PBEsol gives the Ru-Al compound Ru4Al [I4/m] a near-Fermi-level density of states (DOS, window half-width ≈ 0.4 eV) of 1.158 states/eV per atom. r2SCAN+D3(BJ)-ATM predicts that boron-site germanium in ScBaB2O6 [R-3] (1 of 8 replaced) has a near-Fermi-level density of states (DOS, window half-width ≈ 0.4 eV) of 0.404 states/eV per atom. AM05 gives a neutral Ni-on-Al antisite in NiCu2Al4 [I4/mmm] (28-atom cell) a near-Fermi-level density of states (DOS, window half-width ≈ 0.4 eV) of 0.328 states/eV per atom. HISS gives a neutral gallium-site vacancy (4-fold site) in Ba-In-Ga compound Ba2In5Ga3 [P-4m2] (30 atoms/cell) a near-Fermi-level density of states (DOS, window half-width ≈ 0.4 eV) of 0.230 states/eV per atom. PBEsol predicts that calcium magnesium niobium oxide (Ca3Mg2NbO6) [C2] has a near-Fermi-level density of states (DOS, window half-width ≈ 0.4 eV) of 0.467 states/eV per atom and an alloy formation enthalpy from the C2/m parent compounds Mg5NbO6 and Ca5NbO6 of 29.98 meV per atom. MS-PBEl gives Sc3Ru2Ir [P-3m1] a near-Fermi-level density of states (DOS, window half-width ≈ 0.4 eV) of 0.614 states/eV per atom. optB88-vdW gives Nb2V2B3 [C2/m] a near-Fermi-level density of states (DOS, window half-width ≈ 0.4 eV) of 0.487 states/eV per atom. r2SCAN+D3(BJ) predicts that neutral oxygen at an interstitial site in calcium iridium gallium silicide (Ca2Ir2GaSi) [P4mm] (24 atoms/cell) has a near-Fermi-level density of states (DOS, window half-width ≈ 0.4 eV) of 0.368 states/eV per atom. r2SCAN predicts that tin-site aluminum in Ni-Cu-Sn compound NiCuSn4 [P4/mmm] (1 of 16 replaced) has a near-Fermi-level density of states (DOS, window half-width ≈ 0.4 eV) of 0.359 states/eV per atom. LDA gives Sn substituting for Sb (next to 1 Ga and 3 In) in InGa2AsSb2 [P3m1] (1 in 8) a near-Fermi-level density of states (DOS, window half-width ≈ 0.4 eV) of 0.130 states/eV per atom. HSE06 gives Bi2ScZr3La4Sb2 [C2] a near-Fermi-level density of states (DOS, window half-width ≈ 0.4 eV) of 1.025 states/eV per atom. r2SCAN predicts that the Ta-Rh-Ni compound TaRh2Ni [P4/mmm] has a near-Fermi-level density of states (DOS, window half-width ≈ 0.4 eV) of 0.642 states/eV per atom. MS0 gives Lu substituting for Ir in Nb3Ir [Pm-3n] (25% Lu) a near-Fermi-level density of states (DOS, window half-width ≈ 0.4 eV) of 0.836 states/eV per atom. SCAN+rVV10 gives magnesium-site cadmium in Mg-Ta-Pt compound Mg2TaPt3 [P4/mmm] (1 of 8 replaced) a near-Fermi-level density of states (DOS, window half-width ≈ 0.4 eV) of 0.411 states/eV per atom. HISS+SOC gives the Ti-Mo-Al compound TiMo3Al12 [Cm] (remark: doubtful: the average over energy may be far from the value at the Fermi level itself, and can even change the other way) a near-Fermi-level density of states (DOS, window half-width ≈ 0.4 eV) of 0.285 states/eV per atom. PBEsol gives a neutral Ir vacancy (site 1 of 2) in RuIr2Co [I-4m2] (32-atom cell) a near-Fermi-level density of states (DOS, window half-width ≈ 0.4 eV) of 1.321 states/eV per atom, a spin polarisation of the electronic states near the Fermi level of 0.45 %, a M_tot per cell of 0.609 μB and a largest local magnetic moment (spin contribution) of 0.529 μB.